First-principles data

Experimentally, CrSi2 (P6222) has a refractive index of 0.946 (at 163.1 nm, polycrystalline film, synchrotron ellipsometry). According to mBJ, chromium disilicide [Fddd] (+1.12% shear strain between [010] and [100]) has an onset of strong absorption (10 per μm) of 0.915 eV, a reflectance at 589 nm of 50.08 %, a refractive index at 589 nm of 4.342, an extinction coefficient at 589 nm of 2.501, a refractive index at 193 nm of 2.351 and an extinction coefficient at 193 nm of 3.939.
At the rVV10 level, C10H10Cl2CdN6O2 [P-1] shows a lattice constant a of 3.753 Å, a lattice constant b of 6.401 Å, a lattice constant c of 14.21 Å, a density of 2.145 g/cm³ and a mean distance to the nearest neighbour of 1.287 Å.